Computed values

MS1 run on BaCa2O3 [Immm, no. 71] finished: hole mass (harmonic mean over directions) = 1.123 m_e
PBEsol run on Pb2MgS2Se [P-3m1, no. 164] finished: bulk modulus = 62 GPa
WC run on Mg2SeTe [R-3m, no. 166] finished: lowest optical phonon at the zone centre (negative if imaginary) = 78.26 cm⁻¹
LDA run on B2 MnRh (remark: without LO-TO splitting) finished: top optical phonon = 236 cm⁻¹
MACE-MPA-0 (machine-learned potential) run on Ba2NbO4 [I4/mmm, no. 139] finished: elastic constant C44 = 39.09 GPa, Poisson's ratio (Hill average) = 0.268, longitudinal speed of sound in a polycrystal = 4.778 km/s, transverse speed of sound in a polycrystal = 2.689 km/s, elastic Debye temperature = 346.5 K
r2SCAN run on Ga5B3P8 [R3m, no. 160], using the Ga5B3As8 cell parameters finished: mean distance to the nearest neighbour = 2.220 Å, mean distance from the P site to its first shell of neighbours = 2.310 Å
HISS run on Mn3Si [Pm-3n, no. 223] (remark: doubtful) finished: shear modulus (Hill average) = 60.14 GPa, Young's modulus (Hill average) = 141.8 GPa, elastic constant C11 = 180.5 GPa, elastic constant C12 = 20.32 GPa, elastic constant C44 = 49.59 GPa, Poisson's ratio (Hill average) = 0.179
vdW-DF2 run on La4Ga2Si3Ge3 [C2] finished: computed band gap = 0.00 eV
HLE16 run on InGa4P2Sb3 [I-4m2, no. 119] (remark: doubtful: the gap is so narrow that the bands may be inverted) finished: mean electron mass = 0.03 electron masses
rVV10 run on Cu2CrS4 [P-42m] finished: energy of formation = -0.48 eV per atom
PBEsol run on Ga4AlBN6 [R3, no. 146], at 6 gigapascals finished: lowest optical phonon at the zone centre (negative if imaginary) = 160.7 cm⁻¹
PBEsol+SOC run on RuAsO4 [I4_1md, no. 109] finished: density of states within about 0.4 eV of the Fermi level = 0.391 states/eV per atom